a free-standing (011) film of 4 cation layers cut from polar orthorhombic (Pca21) HfO2, polar axis c, with 1 × (OH⁻ added on the positive face and H⁺ added on the negative face) per 37 Å² cell by HSE06 on r²SCAN+rVV10 geometries (remark: not checked against measurements; the bare film is only metastable) => energy change from the bare film (per pair of charges put on the faces, taking up H2O, negative if favorable) -3.210 eV
tetragonal STO, F_O–V_Ti, charge -3, on the O site with 2 Ti at 1.96 Å and 4 Sr at 2.67 to 2.85 Å, atom: Sr with 1 F at 2.54 Å and 11 O at 2.63 to 3.01 Å, 2.5 Å from the defect by HSE06 ΔSCF on r²SCAN geometries (remark: such values missed their lab check, which had only other elements) => core-level Sr 3d binding-energy shift (relative to the perfect crystal) 0.18 eV
elementary step HCOOH(ads) → HCOO(ads) + H(ads) on Mo(110) at a toluene precoverage of 1.1 nm⁻², lateral cell area: 1.75 nm² by optB88-vdW//rev-vdW-DF2 (remark: the same calculation in rev-vdW-DF2 missed its lab check on clean surfaces' barriers; any barrier to entering the layer is left out) => energy of the transition state relative to the gas-phase reactant -1.11 eV
O interstitial in amorphous In-Ga-Zn-O (In:Ga:Zn = 5:1:6), at a site where it rests at charge 0 as a peroxide ion, with O bonded to Ga at 1.88 Å, In at 2.37 Å, and O bonded to Zn at 2.01 Å, Zn at 2.12 Å, In at 2.36 Å by HISS (remark: a learned potential made the glass; not checked against measurements, and a related check on crystals missed; a single hole may be bound too weakly; one site in one model; includes a lasting rearrangement of the glass) => effective correlation energy U 0.07 eV
molybdenum interstitial in amorphous SrTiO3, midgap Fermi level by r2SCAN (remark: not checked against measurements; a learned potential made the glass) => most stable charge state 4 e
Zn–S bond cleavage in Zn(OH)(H2O)2-SH (a cluster model of ZnS) by HBr in aqueous solution, microsolvated by 3 additional H2O, c(preassociated etchant) = 1 mol/L, direct path without an adduct by ωB97M-V/C-PCM//B3LYP-D4 (remark: this method missed its lab check; the metal has fewer neighbors than in many solids, so may react far more easily than its film; the metal may hold too few waters; ωB97M-V's barriers on metals are below measured ones) => Gibbs energy barrier at 25 °C (largest rise from the reactants or any minimum reached first, even off the path) 53.4 kJ/mol, log10 of the Eyring rate per bond in s⁻¹ (25 °C, 1 mol/L of preassociated etchant) 3.4
amorphous gallium-zinc oxide (1:1 Ga:Zn), Zn atom (bonded to 4 O; 2.42 Å from the defect) at interstitial H (charge +1; as a hydroxyl; nearest metals Zn at 2.4 Å, Zn at 2.4 Å, Zn at 2.6 Å, Ga at 2.7 Å and Zn at 2.7 Å) by r2SCAN (remark: such values missed their lab check; a learned potential made the glass; includes a lasting rearrangement of the glass) => quadrupole coupling C_Q of ⁶⁷Zn 15.6 MHz, field-gradient asymmetry η 0.59
GeS2 glass, reaction Ge-S + HBr → Ge-Br + H-S of one molecule with one Ge-S bond, initial state with the molecule next to one representative site: d(Ge–S) = 2.22 Å, ∠Ge–S–Ge = 106°, attacked Ge neighbors 4 S, leaving S neighbors 2 Ge by r²SCAN+rVV10 (remark: a learned potential made the glass) => Bader charge of the attacked Ge 1.40 e, Bader charge of the leaving S -0.68 e, Bader charge of the molecule's Br -0.28 e, Bader charge of the transferred H 0.20 e